Calculated properties

HfTi3N4 (R-3m) / PBEsol / density of states within about 0.4 eV of the Fermi energy: 0.383 states/eV per atom
Al5GaAs4Sb2 (P1, #1), Ge(Al) (site 3 of 5), 1 in 10 / PBE (remark: doubtful: it includes the strain energy of another functional's geometry) / substitution energy: 1.52 eV
In2CS (R3m, #160), (11-20)-oriented surface, 7.7 Å film / LDA / VBM depth below vacuum: 5.16 eV
Al2NiCo (P2_1, #4) / MEAM (force field) / polycrystalline shear modulus in the Voigt-Reuss-Hill approximation: 53.43 GPa / VRH Young's modulus: 142.4 GPa